When AgCuSn2 (P-3m1, No. 164) is calculated with PET-OMat-S (machine-learned potential), the ΔHf is 0.00 eV per atom.
We ran DFT-LDA on W2Nb2SeTe7 (Pm) (remark: doubtful: it includes the strain energy of another functional's geometry) and found that its ΔHf is -0.34 eV per atom.
When GaB2N2P (P3m1, No. 156) is calculated with DFT-LDA (remark: doubtful: it includes the strain energy of another functional's geometry), the ΔHf is -0.81 eV per atom.
We ran AM05 on trisilver arsenide (P6_3/mmc, No. 194) (remark: doubtful: it includes the strain energy of another functional's geometry) and found that its ΔHf is 0.13 eV per atom.